At the transition-state theory on r²SCAN+rVV10 (no better than guessing on published processes) level, the initial uptake of HfI4 after the inhibitor (dimethylamino)trimethylsilane (100 Pa; a full layer wherever it stays) on bare W(110) versus amorphous SiO2 with 4.1 OH per nm² (precursor at 10 Pa) (remark: this method missed its lab check on sticking probabilities; first steps on ideal surfaces, not a film's selectivity; one patch of a glass that a learned potential made; the reference surface relaxed to a lower form; the slab has a lower form; this approach missed its lab check on selectivity; uptake on SiO2 may be too high; uptake on W(110) is rough) shows a log10 of the ratio of the uptake rate on W(110) to that on SiO2 at 150 °C of 20.5 and a log10 of the ratio of the uptake rate on W(110) to that on SiO2 at 250 °C of 16.6.